Computed values

PBEsol predicts that TiW (Fd-3m) has a magnetic moment per atom of 0.00 μB per atom. Boltzmann equation in PET-OMat, on a structure that the potential relaxed and DFT didn't gives K4NaCaNi6O12 (P1) (temperature: 300) (remark: without scattering by spins) an average lattice thermal conductivity at 300 K from the Boltzmann transport equation with a machine-learned potential of 2.18 W/mK, a highest principal lattice thermal conductivity at 300 K from the Peierls–Boltzmann equation with a machine-learned force field of 4.16 W/mK, a lattice contribution to the thermal conductivity at 300 K, minimized over direction (Boltzmann equation, ML interatomic potential) of 0.94 W/mK, a κph anisotropy ratio (max/min, 300 K, MLFF + BTE) of 4.44, an average isotopically pure lattice thermal conductivity at 300 K (BTE, machine-learning potential) of 2.19 W/mK and a κL along a at 300 K (MLIP, BTE) of 1.39 W/mK. r2SCAN gives Sr2In (Pnma) a theoretical density of 4.08 g/cm³, an E_hull (compound itself excluded from the hull) of 7 meV atom⁻¹, an atomization energy per atom of 2.42 eV per atom and a DOS at the Fermi level of 0.92 per eV per atom. r2SCAN+rVV10 gives PbSb3OSe2S2F (C2/m) a ΔHf of -0.86 eV per atom. r2SCAN predicts that CaB2C14 (Imm2) has a rigidity modulus of 86 GPa and a modulus of elasticity of 202 GPa. r2SCAN predicts that ThRu4Sb2As10 (100) (C2/m) (remark: may be polar) has a surface energy per unit area of 1.09 J/m². HSE06 gives LaSbS4 (Pc) a magnetic moment per atom of 0.00 μB per atom. r2SCAN+rVV10 gives BiSnSe2 (R-3m) a magnetic moment per atom of 0.00 μB per atom.